DFT results

Task: estimate the r²SCAN result for tetragonal MnRhCoAl (P4̄2m, No. 111).
Answer: B0 168 GPa

Q: What does PET-OMat-S (machine-learned potential) give for BaNiCu2 (R-3m)?
A: The B0 is 54 GPa.

Task: estimate the PET-OMat-S (machine-learned potential) result for orthorhombic CoPt₃ (Cmmm, No. 65).
Answer: B0 217 GPa

Q: What does PET-OMAD-S (machine-learned potential) give for hexagonal NbPd₂Al (P6₃/mmc, No. 194)?
A: The B0 is 174 GPa.

Task: estimate the PET-OMat-S (machine-learned potential) result for FeB-type HfSi (Pnma, No. 62).
Answer: B0 149 GPa

Task: estimate the GGA-PBEsol result for AlCrRh4Ga2 (P4/mmm).
Answer: B0 216 GPa

Task: estimate the MACE-MPA-0 (machine-learned potential) result for orthorhombic HfNiSi₂ (Cmcm, No. 63).
Answer: B0 146 GPa

Task: estimate the r²SCAN result for Sr2RhCdN (P4/mmm) (on the lattice of Sr2RhZnN).
Answer: B0 77 GPa